First-principles data

formula & case & theory & remark & result \\
\hline
CHCC(CH)CHC(a) → CHCCHC(a) + CHC(a) on the ruthenium (10$\bar{1}$5) surface & - & optB88-vdW//rev-vdW-DF2 & not checked against measurements & Δ$_{r}$E for separately adsorbed species -0.90 eV \\
bare Mo(110) & reaction GaCl3 → Ga* + Cl* + Cl* + Cl* (in which further bonds part too), 1.12 nm² cell & optB88-vdW//r²SCAN+rVV10 & not checked against measurements; other bonds change too & reaction energy to the adsorbed products relative to the separated reactants (annealed surface) -5.03 eV \\
RhCl dissociation step (RhCl(a) → Rh(a) + Cl(a)) on Rh(211) with an existing oxygen adlayer of 7.5 atoms/nm² & simulation cell of 1.07 nm² in the surface plane & r²SCAN+rVV10//rev-vdW-DF2 & this method puts whole depositions too far uphill; the layer rearranges into a higher form than its reference, and a lower one may exist; the slab's lower magnetic state isn't used & Δ$_{r}$E for separately adsorbed species 0.27 eV \\
a-HfO$_{2}$ (6.7 OH/nm²) & reaction O-H* + Hf(MeCp)2Me(OMe) → O-Hf(MeCp)2Me* + MeOH (Hf(MeCp)2Me(OMe) = methoxo(methyl)bis(methylcyclopentadienyl)hafnium) at a full inhibitor layer of acetylacetone (enol) (bound by Hacac + OH* → C5H7O2* + H2O; 3.3 per nm²), less one molecule per cell,, lateral cell area: 1.19 nm² & HSE06-D3(BJ)//r²SCAN+rVV10 & not checked against measurements; a spectator ligand has slipped on or left its metal; a surface atom is drawn up, over an unknown barrier; one patch of a glass that a learned potential made & adsorbed-product state energy with respect to the isolated reactants 1.00 eV \\
methylated amorphous SiO2 (a model of SiOCH), with 2.8 Si-CH3 and 1.4 OH per nm² & reaction O-H* + Ru(EtCp)(NC4H4) → O-Ru(EtCp)* + pyrrole (Ru(EtCp)(NC4H4) = (ethylcyclopentadienyl)(pyrrolyl)ruthenium), 1.45 nm² cell & r²SCAN+rVV10 & not checked against measurements; one patch of a glass that a learned potential made; the slab may have a lower form & adsorbed-product state energy with respect to the isolated reactants -0.23 eV; reaction energy to the fully separated products, referenced to the separated reactants 1.07 eV; reaction energy for desorption of the gaseous product 1.31 eV \\
the reaction SiCl* → Cl* + Si* on Si/Ti-terminated C54-TiSi2(131) (axes a < b < c) & - & r²SCAN+rVV10//rev-vdW-DF2 & not checked against measurements & Δ$_{r}$E for separately adsorbed species -0.97 eV \\
CH$_{2}$CHCH* dissociation to CH$_{2}$CHC* + H* at the (211) surface of iridium & - & optB88-vdW//rev-vdW-DF2 & not checked against measurements & Δ$_{r}$E for separately adsorbed species -0.14 eV \\
elementary step CHNC(CH3)NC* + * → CNC(CH3)NC* + H* on Co(0001) & - & optB88-vdW//rev-vdW-DF2 & not checked against measurements & Δ$_{r}$E for separately adsorbed species -0.53 eV \\
the reaction Rh(CO)* → Rh* + CO* on Si-terminated MnP-type RhSi(011) (axes b < a < c) & - & rev-vdW-DF2 & this method puts whole depositions too far uphill & Δ$_{r}$E for separately adsorbed species 0.85 eV \\
cyclo[CH(SiH$_{2}$)CHCHCHCH]* → cyclo[CH(SiH)CHCHCHCH]* + H* on Si-terminated tetragonal MoSi$_{2}$(112) & - & optB88-vdW//rev-vdW-DF2 & not checked against measurements; the surface itself rearranges & Δ$_{r}$E for separately adsorbed species -0.13 eV \\
HCHO(a) → CH$_{2}$(a) + O(a) on NiAl(110)-Al/Ni & - & rev-vdW-DF2 & not checked against measurements & Δ$_{r}$E for separately adsorbed species -0.44 eV \\
reaction SiOCH(CH2N(CH3)2)(CH3)* → dmap* + Si* on Si-terminated NiSi2(111) & dmap: 1-dimethylamino-2-propoxide & optB88-vdW//rev-vdW-DF2 & not checked against measurements & Δ$_{r}$E for separately adsorbed species -0.63 eV \\
Si(110) surface with all other surface sites capped by H & reaction SiH3* → SiH* + H2(g) (elimination from an adsorbed fragment; the group's H leaves with one of its own H atoms) at two bonded surface atoms (Si-SiH3 and Si-H), 1.25 nm² slab cell & ωB97M-V//r²SCAN+rVV10 with a CCSD(T) cluster correction & not checked against measurements & reaction energy to the separated products 2.29 eV; ΔE(ads. products), pre-desorption reaction energy 2.18 eV; energy cost of desorbing the gaseous product from the surface 0.11 eV \\
CH$_{3}$CHNCH$_{3}$(a) → CH$_{3}$CNCH$_{3}$(a) + H(a) on RhAl(110)-Al/Rh & - & optB88-vdW//rev-vdW-DF2 & not checked against measurements & Δ$_{r}$E for separately adsorbed species -0.39 eV \\
clean W(110) & reaction APTES → Si(OEt)2(C3H8N)* + OEt* (APTES = (3-aminopropyl)triethoxysilane), lateral cell area: 1.13 nm² & rev-vdW-DF2//r²SCAN+rVV10 & not checked against measurements & reaction energy to the adsorbed products relative to the separated reactants (annealed surface) -3.61 eV \\
reaction Ni(dmap)* → Ni(CH3N(CH2)CH2CH(CH3)O)* + H* on Ni(111) & dmap: 1-dimethylamino-2-propoxide & optB88-vdW//rev-vdW-DF2 & this method puts whole depositions too far uphill & Δ$_{r}$E for separately adsorbed species 0.12 eV \\
the reaction SiHCl* → SiH* + Cl* on Cu(111) & - & optB88-vdW//rev-vdW-DF2 & not checked against measurements & Δ$_{r}$E for separately adsorbed species -0.02 eV \\
m-ZrO$_{2}$($\bar{1}$11) hydroxylated with 4.5 bridging OH nm⁻² & reaction [C6H6N]* + Ru(tmm)(CO)3 → [C6H6N]Ru(tmm)(CO)2* + CO (Ru(tmm)(CO)3 = tricarbonyl(trimethylenemethane)ruthenium) at a full inhibitor layer of aniline (bound by aniline + OH* → C6H6N* + H2O; 2.3 per nm²), lateral cell area: 1.33 nm² & rev-vdW-DF2//r²SCAN+rVV10 & not checked against measurements; the separated products may be too high & reaction energy to the fully separated products, referenced to the separated reactants 1.02 eV \\
amorphous WO$_{3}$ with 4.1 OH/nm² (model of the native oxide on W) & reaction [C4H10O3P]* + Ru(tmm)(CO)3 → [C4H10O3P]Ru(tmm)(CO)2* + CO (Ru(tmm)(CO)3 = tricarbonyl(trimethylenemethane)ruthenium) at a full inhibitor layer of butylphosphonic acid (bound by BuPO3H2 + OH* → PC4H10O3* + H2O; 1.4 per nm²), lateral cell area: 1.46 nm² & rev-vdW-DF2//r²SCAN+rVV10 & not checked against measurements; a structure isn't fully relaxed; its electronic state is in doubt; may be too low, as electrons probably enter the slab's coarsely sampled conduction band; one patch of a glass that a learned potential made & reaction energy to the fully separated products, referenced to the separated reactants 1.28 eV \\
elementary step Ta(HI)NI$_{2}$(ad) → TaNI$_{2}$(ad) + HI(ad) on ε-TaN(10$\bar{1}$1) terminated by N atoms & - & optB88-vdW//rev-vdW-DF2 & this method puts whole depositions too far uphill & Δ$_{r}$E for separately adsorbed species -0.63 eV \\
the reaction Mo(NH2)(CO)3* → Mo(NH)(CO)3* + H* on Mo/N-terminated β-Mo2N(001) & - & RPBE//rev-vdW-DF2 & this method puts whole depositions too far uphill & Δ$_{r}$E for separately adsorbed species -0.02 eV \\
the reaction Ir(CH2CHCH2)3* → Ir(CH2CHCH2)2(CH2CHCH)* + H* on Si-terminated IrSi(011) (axes b < a < c) & - & optB88-vdW//rev-vdW-DF2 & this method puts whole depositions too far uphill & Δ$_{r}$E for separately adsorbed species -0.70 eV \\
reaction Ti(N(CH3)2)3(NH3)(Cp)* → Ti(N(CH3)2)3(Cp)* + NH3* on N/Ti-terminated TiN(100) & - & optB88-vdW//rev-vdW-DF2 & this method puts whole depositions too far uphill & Δ$_{r}$E for separately adsorbed species 0.07 eV \\
amorphous Al2O3 with 7.2 OH per nm² & reaction O-H* + AlMe2(OiPr) → O-AlMe2* + iPrOH (AlMe2(OiPr) = isopropoxodimethylaluminium) at a full inhibitor layer of (dimethylamino)trimethylsilane (bound by SiMe3(NMe2) + H* → SiC3H9* + C2H7N; 2.7 per nm²), 1.11 nm² cell & ωB97M-V//r²SCAN+rVV10 & not checked against measurements; one patch of a glass that a learned potential made; the slab has a lower form & adsorbed-product state energy with respect to the isolated reactants -1.47 eV; reaction energy to the fully separated products, referenced to the separated reactants -0.41 eV \\